Carbon at the oxygen position in ZnO (charge +1, spin 3/2, about C3v symmetry, nucleus: Zn with 4 O at 1.96 to 1.98 Å, 3.8 Å from the atom with the most spin, mean of 3 alike) was studied in HSE06 (remark: this charge is never the stable one; the isotropic part lacks core polarization), where its isotropic hyperfine coupling constant of ⁶⁷Zn equals -0.73 MHz and its ⁶⁷Zn anisotropic hyperfine constant b (A∥ = a + 2b) equals 0.06 MHz.